Task: estimate the DFT (r2SCAN) result for AgCl6InLi2 (R3).
Answer: reciprocal of the direction-averaged inverse hole effective mass 2.456 m_0

Task: estimate the BLYP result for Be2CN4Si (I2_12_12_1).
Answer: reciprocal of the direction-averaged inverse hole effective mass 1.417 m_0

Task: estimate the hybrid DFT (HSE06) result for S3Se2Sn6Te (Cm).
Answer: reciprocal of the direction-averaged inverse hole effective mass 0.134 m_0

Task: estimate the AK13 result for Ba3OS3SeSi (R3m) (remark: doubtful).
Answer: reciprocal of the direction-averaged inverse hole effective mass 1.285 m_0